Within ωB97M-V/SMD//B3LYP-D4, the aqueous cleavage of the Ge-Ge bond of GeH2-Ge on an edge of a ten-atom cage cut from germanium and capped with H, as on a (100) face (a cluster model of germanium) by F⁻ (3 extra explicit H2O, [etchant] = 1 M, direct route, no adduct) (remark: this method missed its lab check) is found to have an electronic energy ΔE of the prereaction complex referenced to the free reactants of -33.4 kJ/mol, an electronic energy of the first intermediate relative to the separated reactants (with the bond broken and a new group on the center) of 65.9 kJ/mol, a ΔE_el(separated reactants → IM2, bond broken and new group on the central atom) of 65.6 kJ/mol, an electronic energy of the third transition state (Ge–F bond breaking with hydrogen transfer) with respect to the isolated reactants of 98.3 kJ/mol and a product complex (PC) electronic energy relative to infinitely separated reactants of 28.8 kJ/mol. the cleavage of the Si-H bond of SiH(GeH3)2-H (a cluster model of SiGe) by F⁻ with NH4⁺ in aqueous solution (associative reaction path, 1 M etchant as a preformed complex, 3 added explicit waters) was studied in ωB97M-V/SMD//B3LYP-D4 (remark: this method missed its lab check), where its electronic energy ΔE of the prereaction complex referenced to the free reactants equals -27.0 kJ/mol, its electronic energy of the first transition state (Si-F bond formation) relative to the separated reactants equals 12.3 kJ/mol, its relative electronic energy of the adduct intermediate (separated reactants set to zero) equals -9.2 kJ/mol, its TS2 electronic energy referenced to the free reactants (Si-H bond-breaking and H-transfer step) equals 53.9 kJ/mol and its product complex (PC) electronic energy relative to infinitely separated reactants equals -51.0 kJ/mol. acid hydrolysis of the Si–F bond in Si(OH)3-F by aqueous H3O⁺ (1 M etchant, 2 more waters treated explicitly, associative channel) was studied in ωB97M-V/SMD//B3LYP-D4 (remark: this method missed its lab check; probably too high, as the hydronium must stay beside the bond), where its electronic energy ΔE of the prereaction complex referenced to the free reactants equals -29.3 kJ/mol, its electronic energy of the first transition state (Si-O bond formation) relative to the separated reactants equals -12.5 kJ/mol, its relative electronic energy of the adduct intermediate (separated reactants set to zero) equals -17.4 kJ/mol, its TS2 electronic energy referenced to the free reactants (Si-F bond-breaking step involving 2 H transfers) equals 46.0 kJ/mol and its product complex (PC) electronic energy relative to infinitely separated reactants equals 11.2 kJ/mol. the aqueous oxidation of the Si(OH)-Si back bond at a corner site of an H-capped Si10 cluster modelling silicon (111), by ClO⁻ (microsolvated by 3 additional waters, 1 mol/L etchant, concerted oxidation) was studied in ωB97M-V/SMD//B3LYP-D4 (remark: this method missed its lab check), where its electronic energy ΔE of the prereaction complex referenced to the free reactants equals -50.2 kJ/mol, its electronic energy of the transition state relative to the separated reactants (2 Si-O bonds form, Si-Si breaks and O-Cl breaks) equals -38.7 kJ/mol and its product complex (PC) electronic energy relative to infinitely separated reactants equals -539.6 kJ/mol. the oxidative attack of HO2⁻ on the Si-C bond of Si(OSiH3)2(OH)-CH3 (a low-k organosilicate cluster model) in aqueous solution (3 extra explicit H2O, [etchant] = 1 M, multistep oxidation pathway) was studied in ωB97M-V/SMD//B3LYP-D4 (remark: this method missed its lab check), where its electronic energy ΔE of the prereaction complex referenced to the free reactants equals -70.8 kJ/mol, its electronic energy of the first transition state (Si-O bond formation) relative to the separated reactants equals -29.2 kJ/mol, its relative electronic energy of the adduct intermediate (separated reactants set to zero) equals -56.4 kJ/mol and its product complex (PC) electronic energy relative to infinitely separated reactants equals -410.4 kJ/mol. the aqueous-phase reaction of HF, aided by H3O⁺, with the silicon nitride model compound Si(OH)3-NHSi(NH2)3 to break the Si–N bond (associative reaction path, 1 M etchant as a preformed complex, 3 added explicit waters) was studied in ωB97M-V/SMD//B3LYP-D4 (remark: this method missed its lab check), where its electronic energy ΔE of the prereaction complex referenced to the free reactants equals -120.7 kJ/mol, its electronic energy of the first transition state (Si-F bond formation) relative to the separated reactants equals -97.2 kJ/mol, its electronic energy of formation of the first intermediate (adduct) from the isolated reactants equals -122.8 kJ/mol, its electronic energy ΔE of the second TS (transfer of H) measured from the separated reactants equals -84.0 kJ/mol, its electronic energy of the addition intermediate Int2 relative to the separated-reactant asymptote equals -147.0 kJ/mol and its third-step (Si–N bond scission) transition-state electronic energy relative to the reactants at infinite separation equals -129.5 kJ/mol. Within ωB97M-V/SMD//B3LYP-D4, the Zr-O bond cleavage of cluster Zr(OH)3-OZr(OH)3 (modelling ZrO2) by aqueous oxalic acid (3 additional explicit water molecules, 1 M etchant, pathway in which the metal first binds the incoming group) (remark: this method missed its lab check; includes the metal's uptake of water; the metal may hold too few waters; forms with a further bridge, which can be much lower, were left out) is found to have an electronic energy ΔE of the prereaction complex referenced to the free reactants of -169.8 kJ/mol, an electronic energy of the first transition state (Zr-O bond formation) relative to the separated reactants of -170.2 kJ/mol, an E_el(INT1, bond intact, new non-water group on the metal) − E_el(separated reactants) of -202.1 kJ/mol, a second-transition-state electronic energy ΔE measured from the isolated reactants (Zr–O bond making) of -195.8 kJ/mol, an electronic energy of the second reaction intermediate referenced to the free reactants (before bond cleavage, metal bearing a new non-water ligand) of -241.3 kJ/mol and a third-step (Zr–O bond scission) transition-state electronic energy relative to the reactants at infinite separation of -192.3 kJ/mol. Within ωB97M-V/SMD//B3LYP-D4, the Si–C cleavage reaction Si(OH)2F–CH3 + 2 HF in water (cluster model of low-k OSG) (associative reaction path, 1 M etchant as a preformed complex, 3 added explicit waters) (remark: this method missed its lab check) is found to have an electronic energy ΔE of the prereaction complex referenced to the free reactants of -36.6 kJ/mol, an electronic energy of the first transition state (Si-F bond formation) relative to the separated reactants of -14.0 kJ/mol, an electronic energy of formation of the first intermediate (adduct) from the isolated reactants of -28.8 kJ/mol, an electronic energy of the second transition state relative to the separated reactants (Si-F forms and 2 H transfers) of 27.6 kJ/mol, an electronic energy of the addition intermediate Int2 relative to the separated-reactant asymptote of -46.0 kJ/mol and an electronic energy of the third transition state (Si–C bond breaking with hydrogen transfer) with respect to the isolated reactants of 79.8 kJ/mol. Within ωB97M-V/SMD//B3LYP-D4, B–O bond breaking by OH⁻(aq) in the B(OH)2-OSi(OH)3 cluster model of borosilicate glass (1 M etchant, 4 more waters treated explicitly, associative channel) (remark: this method missed its lab check) is found to have an electronic energy ΔE of the prereaction complex referenced to the free reactants of -95.1 kJ/mol, a ΔE_el(separated reactants → TS1, B–O formation + H transfer) of -73.0 kJ/mol, a relative electronic energy of the adduct intermediate (separated reactants set to zero) of -117.4 kJ/mol, an electronic energy of the second transition state (B–O bond breaking) with respect to the isolated reactants of -73.6 kJ/mol and a product complex (PC) electronic energy relative to infinitely separated reactants of -103.1 kJ/mol. Within ωB97M-V/SMD//B3LYP-D4, Si-Ge bond oxidation by H2O2 + HCl in water (SiGe, cluster model Si(GeH3)3-GeH3) (concerted oxidation pathway, 3 extra explicit waters, 1 mol L⁻¹ pre-associated etchant) (remark: this method missed its lab check) is found to have an electronic energy ΔE of the prereaction complex referenced to the free reactants of -24.8 kJ/mol and a product complex (PC) electronic energy relative to infinitely separated reactants of -445.3 kJ/mol. HF-mediated Si–N bond cleavage in the Si(OH)3-NHSiH3 cluster model of SiN_x in water (1 M etchant, 2 more waters treated explicitly, associative channel) was studied in ωB97M-V/SMD//B3LYP-D4 (remark: this method missed its lab check), where its electronic energy ΔE of the prereaction complex referenced to the free reactants equals -34.3 kJ/mol, its electronic energy of the first transition state (Si-F bond formation) relative to the separated reactants equals -14.8 kJ/mol, its relative electronic energy of the adduct intermediate (separated reactants set to zero) equals -86.7 kJ/mol, its electronic energy of the second transition state (Si–N bond breaking) with respect to the isolated reactants equals -69.5 kJ/mol and its product complex (PC) electronic energy relative to infinitely separated reactants equals -89.8 kJ/mol. F⁻ attack on a Ti(OH)3-OTi(OH)3 cluster representing TiO2 with Ti–O bond rupture in aqueous medium (no extra explicit H2O, [etchant] = 1 M, pathway where the new group coordinates to the metal first) was studied in ωB97M-V/SMD//B3LYP-D4 (remark: this method missed its lab check; includes the metal's uptake of water; the metal may hold too few waters; with so few waters the separated reactants lie too high, so the etchant seems too reactive; forms with a further bridge, which can be much lower, were left out), where its electronic energy ΔE of the prereaction complex referenced to the free reactants equals -91.4 kJ/mol, its electronic energy of the first transition state (Ti-F bond formation) relative to the separated reactants equals -83.7 kJ/mol, its ΔE_elec (separated reactants → INT, bond intact, new metal-bound group other than H2O) equals -124.6 kJ/mol, its electronic energy of the second transition state (Ti–O bond breaking) with respect to the isolated reactants equals -86.9 kJ/mol and its product complex (PC) electronic energy relative to infinitely separated reactants equals -103.9 kJ/mol. Within ωB97M-V/SMD//B3LYP-D4, H3O⁺-assisted acid hydrolysis of the Ge-Ge σ bond in Ge(GeH3)2(OH)-GeH3 in water (cluster model of germanium) (3 extra explicit H2O, [etchant] = 1 M, direct route, no adduct) (remark: this method missed its lab check; probably too high, as the hydronium must stay beside the bond) is found to have an electronic energy ΔE of the prereaction complex referenced to the free reactants of -54.5 kJ/mol, an electronic energy of the transition state relative to the separated reactants (Ge-O forms, Ge-Ge breaks and H transfer) of 105.4 kJ/mol and a product complex (PC) electronic energy relative to infinitely separated reactants of -34.2 kJ/mol. H3PO4-mediated Si–N bond cleavage in the Si(NH2)3-NH2 cluster model of SiN_x in water (1 M etchant, 2 more waters treated explicitly, associative channel) was studied in ωB97M-V/SMD//B3LYP-D4 (remark: this method missed its lab check), where its electronic energy ΔE of the prereaction complex referenced to the free reactants equals -85.8 kJ/mol, its ΔE_el(separated reactants → TS1, Si–O formation + H transfer) equals -66.5 kJ/mol, its relative electronic energy of the adduct intermediate (separated reactants set to zero) equals -169.5 kJ/mol, its electronic energy of the second transition state (Si–N bond breaking) with respect to the isolated reactants equals -105.1 kJ/mol and its product complex (PC) electronic energy relative to infinitely separated reactants equals -216.7 kJ/mol. Within ωB97M-V/SMD//B3LYP-D4, the aqueous cleavage of the Si-Ge bond of Si(GeH3)(OH)F-GeH3 (a cluster model of SiGe) by water (3 further explicit waters, in pure water, associative path) (remark: this method missed its lab check) is found to have an electronic energy ΔE of the prereaction complex referenced to the free reactants of -36.9 kJ/mol, an electronic energy of the first transition structure (Si–O formation accompanied by 2 H transfers) measured from the reactants at infinite separation of 10.1 kJ/mol, an electronic energy of formation of the first intermediate (adduct) from the isolated reactants of 3.3 kJ/mol, an electronic energy of the second transition state (Si–Ge bond breaking) with respect to the isolated reactants of 15.7 kJ/mol, a ΔE_el(separated reactants → IM2, bond broken and new group on the central atom) of 1.6 kJ/mol and an E_rel of TS3 (2 H transfers, electronic energy, zero at isolated reactants) of 18.4 kJ/mol. Within ωB97M-V/SMD//B3LYP-D4, the aqueous cleavage of the Ge-H bond of GeH2(GeH3)-H (a cluster model of germanium) by OH⁻ with N(CH3)4⁺ (3 further explicit waters, etchant at 1 mol/L, its parts already together, direct path with no adduct) (remark: this method missed its lab check) is found to have an electronic energy ΔE of the prereaction complex referenced to the free reactants of -25.7 kJ/mol, an electronic energy of intermediate IM (target bond cleaved, entering group bonded to the central atom) measured from the separated-reactant limit of 54.9 kJ/mol, an electronic energy ΔE of the second TS (transfer of H) measured from the separated reactants of 62.7 kJ/mol and a product complex (PC) electronic energy relative to infinitely separated reactants of -13.5 kJ/mol. Within ωB97M-V/SMD//B3LYP-D4, the aqueous cleavage of the Si-O bond of SiF3-OAl(OH)3⁻ (a cluster model of a silicate of Al) by HF with H3O⁺ (associative reaction path, 1 M etchant as a preformed complex, 3 added explicit waters) (remark: this method missed its lab check; includes the metal's uptake of water; the metal may hold too few waters; forms with a further bridge, which can be much lower, were left out) is found to have an electronic energy ΔE of the prereaction complex referenced to the free reactants of -133.9 kJ/mol, an electronic energy of the first transition state (Si-F bond formation) relative to the separated reactants of -119.7 kJ/mol, an electronic energy of formation of the first intermediate (adduct) from the isolated reactants of -147.3 kJ/mol, an electronic energy ΔE of the second TS (transfer of H) measured from the separated reactants of -107.3 kJ/mol, an electronic energy of the addition intermediate Int2 relative to the separated-reactant asymptote of -114.8 kJ/mol and a ΔE_el(TS3, Si–O formation) vs. separated reactants of -109.8 kJ/mol. Within ωB97M-V/SMD//B3LYP-D4, the aqueous cleavage of the Si-N bond of Si(CH3)2(NH2)-NHSiH3 (a cluster model of SiCN) by H3PO4 with H3O⁺ (3 further explicit waters, etchant at 1 mol/L, its parts already together, associative path) (remark: this method missed its lab check) is found to have an electronic energy ΔE of the prereaction complex referenced to the free reactants of -115.8 kJ/mol, an electronic energy of formation of the first intermediate (adduct) from the isolated reactants of -117.1 kJ/mol, an electronic energy ΔE of the second TS (transfer of H) measured from the separated reactants of -102.8 kJ/mol, an electronic energy of the addition intermediate Int2 relative to the separated-reactant asymptote of -151.0 kJ/mol, a third-step (Si–N bond scission) transition-state electronic energy relative to the reactants at infinite separation of -130.4 kJ/mol and a product complex (PC) electronic energy relative to infinitely separated reactants of -167.6 kJ/mol. Within ωB97M-V/SMD//B3LYP-D4, hydrolytic cleavage of the silicon–oxygen bond of the SiGe model compound SiH2(GeH3)-OH by H3O⁺ in aqueous acid (1 M etchant, 3 more waters treated explicitly, associative channel) (remark: this method missed its lab check; probably too high, as the hydronium must stay beside the bond) is found to have an electronic energy ΔE of the prereaction complex referenced to the free reactants of -32.3 kJ/mol, a ΔE_el(separated reactants → TS1, Si–O formation + H transfer) of -6.3 kJ/mol, a relative electronic energy of the adduct intermediate (separated reactants set to zero) of -13.3 kJ/mol, a ΔE(TS2, Si–O cleavage + H transfer) vs. separated reactants of -6.5 kJ/mol and a product complex (PC) electronic energy relative to infinitely separated reactants of -32.6 kJ/mol. Within ωB97M-V/SMD//B3LYP-D4, the cleavage of the Si-N bond in SiH(OH)2-NHSiH3 (Si3N4 cluster model) by aqueous HF in the presence of H3PO4 (associative reaction path, 1 M etchant as a preformed complex, 3 added explicit waters) (remark: this method missed its lab check) is found to have an electronic energy ΔE of the prereaction complex referenced to the free reactants of -45.4 kJ/mol, an electronic energy of the first transition structure (Si–F formation accompanied by 2 H transfers) measured from the reactants at infinite separation of -34.2 kJ/mol, a relative electronic energy of the adduct intermediate (separated reactants set to zero) of -94.6 kJ/mol and a product complex (PC) electronic energy relative to infinitely separated reactants of -123.4 kJ/mol. Within ωB97M-V/SMD//B3LYP-D4, Si–Si bond cleavage by aqueous NH2O⁻ at the (111)-like SiH-Si corner site of the H-terminated Si10 cage cluster (1 M etchant, 3 more waters treated explicitly, associative channel) (remark: this method missed its lab check) is found to have an electronic energy ΔE of the prereaction complex referenced to the free reactants of -31.2 kJ/mol, an electronic energy of the first transition state (Si-O bond formation) relative to the separated reactants of -29.2 kJ/mol, an electronic energy of formation of the first intermediate (adduct) from the isolated reactants of -54.7 kJ/mol, a ΔE_el(separated reactants → IM2, bond broken and new group on the central atom) of -19.8 kJ/mol, an electronic energy of the hydrogen-transfer transition state (TS3) referenced to the infinitely separated reactants of 32.1 kJ/mol and a product complex (PC) electronic energy relative to infinitely separated reactants of -86.6 kJ/mol. the wet-etch step in which OH⁻ breaks the Si-O bond of Si(OH)3-OH in water (1 M etchant, 4 more waters treated explicitly, associative channel) was studied in ωB97M-V/SMD//B3LYP-D4 (remark: this method missed its lab check), where its electronic energy ΔE of the prereaction complex referenced to the free reactants equals -87.7 kJ/mol, its electronic energy of the first transition state (Si-O bond formation) relative to the separated reactants equals -33.3 kJ/mol, its relative electronic energy of the adduct intermediate (separated reactants set to zero) equals -75.8 kJ/mol, its electronic energy of the second transition state (Si–O bond breaking) with respect to the isolated reactants equals -32.9 kJ/mol and its product complex (PC) electronic energy relative to infinitely separated reactants equals -87.4 kJ/mol. the cleavage of the Si–N bond in the silicon nitride model cluster Si(NH2)(OH)2-NHSiH3 by aqueous HF2⁻ in the presence of NH4⁺ (associative reaction path, 1 M etchant as a preformed complex, 3 added explicit waters) was studied in ωB97M-V/SMD//B3LYP-D4 (remark: this method missed its lab check), where its electronic energy ΔE of the prereaction complex referenced to the free reactants equals -73.6 kJ/mol, its electronic energy of the first transition state (Si-F bond formation) relative to the separated reactants equals -46.7 kJ/mol, its electronic energy of formation of the first intermediate (adduct) from the isolated reactants equals -114.1 kJ/mol, its electronic energy ΔE of the second TS (transfer of H) measured from the separated reactants equals -54.6 kJ/mol, its electronic energy of the addition intermediate Int2 relative to the separated-reactant asymptote equals -85.0 kJ/mol and its electronic energy of the hydrogen-transfer transition state (TS3) referenced to the infinitely separated reactants equals -62.6 kJ/mol. the Si–Cl bond-breaking reaction of Si(SiH3)3–Cl, a cluster model for Si following halogen-based etching, with HF2⁻(aq) (1 M etchant, 3 more waters treated explicitly, associative channel) was studied in ωB97M-V/SMD//B3LYP-D4 (remark: this method missed its lab check), where its electronic energy ΔE of the prereaction complex referenced to the free reactants equals -41.4 kJ/mol, its electronic energy of the first transition state (Si-F bond formation) relative to the separated reactants equals -43.0 kJ/mol, its relative electronic energy of the adduct intermediate (separated reactants set to zero) equals -81.0 kJ/mol and its product complex (PC) electronic energy relative to infinitely separated reactants equals -89.8 kJ/mol. In–As bond cleavage in In(OH)2(H2O)-AsH2 (a cluster model of InAs) by OH⁻ in aqueous solution (2 extra explicit H2O, [etchant] = 1 M, hydrolysis pathway) was studied in ωB97M-V/SMD//B3LYP-D4 (remark: this method missed its lab check; includes the metal's uptake of water; the metal may hold too few waters), where its electronic energy ΔE of the prereaction complex referenced to the free reactants equals -112.2 kJ/mol, its electronic energy of the intermediate relative to the separated reactants (with the bond broken and no new group other than water on the metal) equals -10.2 kJ/mol, its electronic energy ΔE of the second TS (transfer of H) measured from the separated reactants equals 14.5 kJ/mol and its product complex (PC) electronic energy relative to infinitely separated reactants equals -49.7 kJ/mol. B–O bond scission by H3PO4(aq) in the B(OH)F-OSi(OH)3 cluster model of borosilicate glass (1 M etchant, 3 more waters treated explicitly, associative channel) was studied in ωB97M-V/SMD//B3LYP-D4 (remark: this method missed its lab check), where its electronic energy ΔE of the prereaction complex referenced to the free reactants equals -55.5 kJ/mol. aqueous In-N scission with HF as the etching species (In(OH)F(H2O)-NHIn(OH)2(H2O) cluster for InN) (3 additional explicit water molecules, 1 M etchant, pathway in which the metal first binds the incoming group) was studied in ωB97M-V/SMD//B3LYP-D4 (remark: this method missed its lab check; includes the metal's uptake of water; the metal may hold too few waters; forms with a further bridge, which can be much lower, were left out), where its electronic energy ΔE of the prereaction complex referenced to the free reactants equals -145.0 kJ/mol, its electronic energy of the first transition state (In-F bond formation) relative to the separated reactants equals -120.0 kJ/mol, its ΔE_elec (separated reactants → INT, bond intact, new metal-bound group other than H2O) equals -147.4 kJ/mol and its product complex (PC) electronic energy relative to infinitely separated reactants equals -148.3 kJ/mol. aqueous silicon–hydrogen bond oxidation in the Si(SiH3)(OH)2–H cluster model of Si with H2SO5 as the oxidizer (3 extra explicit H2O, preassociated etchant at 1 mol/L, multistep oxidation) was studied in ωB97M-V/SMD//B3LYP-D4 (remark: this method missed its lab check), where its electronic energy ΔE of the prereaction complex referenced to the free reactants equals -39.4 kJ/mol, its ΔE_el(separated reactants → TS1, Si–O formation + H transfer) equals 15.0 kJ/mol, its relative electronic energy of the adduct intermediate (separated reactants set to zero) equals -16.8 kJ/mol, its electronic energy of the second transition state relative to the separated reactants (H-O forms, Si-H breaks, O-O breaks and 2 H transfers) equals 49.5 kJ/mol and its product complex (PC) electronic energy relative to infinitely separated reactants equals -508.0 kJ/mol. Within ωB97M-V/SMD//B3LYP-D4, the aqueous cleavage of the Si-O bond of Si(CH2OH)(OH)2-OSiH3 (a cluster model of a low-k film or a silane's monolayer) by HF with H3O⁺ (associative reaction path, 1 M etchant as a preformed complex, 3 added explicit waters) (remark: this method missed its lab check) is found to have an electronic energy ΔE of the prereaction complex referenced to the free reactants of -54.8 kJ/mol, a ΔE_el(separated reactants → TS1, Si–F formation + H transfer) of -26.2 kJ/mol, an electronic energy of formation of the first intermediate (adduct) from the isolated reactants of -40.5 kJ/mol, an electronic energy ΔE of the second TS (transfer of H) measured from the separated reactants of -46.8 kJ/mol, an electronic energy of the addition intermediate Int2 relative to the separated-reactant asymptote of -57.1 kJ/mol and a third-step (Si–O bond scission) transition-state electronic energy relative to the reactants at infinite separation of -48.3 kJ/mol. the aqueous cleavage of the Si-N bond of Si(NH2)3-NH2 (a cluster model of silicon nitride) by HF2⁻ (4 further explicit waters, etchant at 1 mol/L, associative path) was studied in ωB97M-V/SMD//B3LYP-D4 (remark: this method missed its lab check), where its electronic energy ΔE of the prereaction complex referenced to the free reactants equals -57.5 kJ/mol, its electronic energy of the first transition state (Si-F bond formation) relative to the separated reactants equals -43.2 kJ/mol, its relative electronic energy of the adduct intermediate (separated reactants set to zero) equals -107.7 kJ/mol, its electronic energy of the second transition state (Si–N bond breaking) with respect to the isolated reactants equals -78.1 kJ/mol and its product complex (PC) electronic energy relative to infinitely separated reactants equals -143.3 kJ/mol. the aqueous cleavage of the Si-N bond of Si(SiH3)2(NH2)-NHSiH3 (a cluster model of silicon-rich nitride) by water (helped by H3PO4) (1 M etchant, 3 more waters treated explicitly, associative channel) was studied in ωB97M-V/SMD//B3LYP-D4 (remark: this method missed its lab check), where its electronic energy ΔE of the prereaction complex referenced to the free reactants equals -67.0 kJ/mol, its electronic energy of formation of the first intermediate (adduct) from the isolated reactants equals -82.5 kJ/mol, its electronic energy ΔE of the second TS (transfer of H) measured from the separated reactants equals -66.1 kJ/mol, its electronic energy of the addition intermediate Int2 relative to the separated-reactant asymptote equals -107.4 kJ/mol, its ΔE_el(TS3, Si–O formation) vs. separated reactants equals -73.0 kJ/mol and its electronic energy of the third intermediate (an adduct) with respect to the isolated reactants equals -85.5 kJ/mol. W–O bond cleavage in WO2(OH)-OWO2OH (a cluster model of WO3) by OH⁻ in aqueous solution (2 extra explicit H2O, [etchant] = 1 M, hydrolysis pathway) was studied in ωB97M-V/SMD//B3LYP-D4 (remark: this method missed its lab check; includes the metal's uptake of water; the metal may hold too few waters; forms with a further bridge, which can be much lower, were left out), where its electronic energy ΔE of the prereaction complex referenced to the free reactants equals -209.7 kJ/mol.